Compound	System	Method	Remark	Result
a-SiO$_2$ (4.1 OH/nm²)	reaction O-H* + MoO2Cl2 → O-MoO2Cl* + HCl at a full inhibitor layer of phenylphosphonic acid (bound by PhPO3H2 + OH* → PC6H6O3* + H2O; 3.4 per nm²), cell footprint 1.45 nm²	rev-vdW-DF2//r2SCAN+rVV10	not checked against measurements; a surface atom is drawn up, over an unknown barrier; one patch of a glass that a learned potential made; the slab has a lower form	reaction energy to the adsorbed products, relative to the separated reactants 0.78 eV; overall energy change of reaction from isolated reactants to isolated products 0.77 eV
amorphous HfO2 with 6.7 OH per nm²	reaction Hf(NMe2)4 → HfC8H24N4(H)* (in which the surface's O-H bond parts, with what it took from the surface in brackets; Hf(NMe2)4 = tetrakis(dimethylamido)hafnium) at a full inhibitor layer of butyltrihydroxysilane (bound by Si(nBu)(OH)3 + OH* → SiC4H11O3* + H2O; 4.2 per nm²), 1.19 nm² cell	ωB97M-V//r2SCAN+rVV10	not checked against measurements; one patch of a glass that a learned potential made; the reference layer relaxed to a lower form	reaction energy to the adsorbed products, relative to the separated reactants -1.37 eV
bare Cu(111) surface	reaction HfCp(OMe)3 → Hf(C5H5)(OMe)2* + OMe* (HfCp(OMe)3 = (cyclopentadienyl)trimethoxohafnium) at a full inhibitor layer of butanethiol (bound by BuSH → C4H9S* + ½ H2; 6.1 per nm²), less one molecule per cell,, cell footprint 1.48 nm²	optB88-vdW//r2SCAN+rVV10	not checked against measurements; a product has no bond to the surface, and might desorb; includes a rearrangement of the surface; the inhibitors move aside, over an unknown barrier	reaction energy to the adsorbed products, relative to the separated reactants 0.85 eV
β-Si3N4(0001) with 6.0 OH and 6.0 NH per nm², carrying the product of O-H* + Mo(MeCp)(CO)2(NO) → O-Mo(CO)2(NO)* + MeCpH	reaction Mo(CO)2(NO)* + H2 → Mo(CO)(NO)(H2)* + CO, cell footprint 1.50 nm²	r2SCAN+rVV10	not checked against measurements; the precursor's own reaction is doubtful; the slab has a lower form	reaction energy to the adsorbed products, relative to the separated reactants 1.09 eV; overall energy change of reaction from isolated reactants to isolated products 1.27 eV; reaction energy for desorption of the gaseous product 0.18 eV
bare W(110) surface	reaction [C6H6N]* + Ta(NMe2)5 → NMe2* + [C6H6N]Ta(NMe2)4* (Ta(NMe2)5 = pentakis(dimethylamido)tantalum) at a full inhibitor layer of aniline (bound by aniline → C6H6N* + ½ H2; 2.7 per nm²), less one molecule per cell,, cell footprint 1.48 nm²	optB88-vdW//r2SCAN+rVV10	not checked against measurements	reaction energy to the adsorbed products, relative to the separated reactants -0.89 eV
Mo(110), with half a layer of O in threefold hollows (2×1)	reaction Ru(EtCp)2 → Ru(EtCp)* + EtCp* (Ru(EtCp)2 = bis(ethylcyclopentadienyl)ruthenium), 1.12 nm² cell	r2SCAN+rVV10	not checked against measurements	energy of the adsorbed products relative to the separated reactants, with surface annealing -0.83 eV
clean TiN (100) facet	reaction C8H17S* + H2 → OctSH + H* at a full inhibitor layer of 1-octanethiol (bound by OctSH → C8H17S* + ½ H2; 5.6 per nm²), cell footprint 1.78 nm²	rev-vdW-DF2//r2SCAN+rVV10	r2SCAN+rVV10 missed its lab check on layers' densities and losses	reaction energy to the adsorbed products, relative to the separated reactants 1.01 eV; overall energy change of reaction from isolated reactants to isolated products 2.30 eV; overall energy change from isolated reactants to isolated products (with annealing of the surface) 2.03 eV; reaction energy for desorption of the gaseous product 1.28 eV
bare Ru(0001) surface	reaction Ru(tmm)(CO)3 → C7H5O3Ru* + H* (by C-H scission; Ru(tmm)(CO)3 = tricarbonyl(trimethylenemethane)ruthenium) at a full inhibitor layer of CF3C2H4SH (bound by CF3C2H4SH → C3H4SF3* + ½ H2; 5.7 per nm²), less one molecule per cell,, cell footprint 1.57 nm²	r2SCAN+rVV10	not checked against measurements; the inhibitors move aside, over an unknown barrier; the reference layer relaxed to a lower form	reaction energy to the adsorbed products, relative to the separated reactants 0.81 eV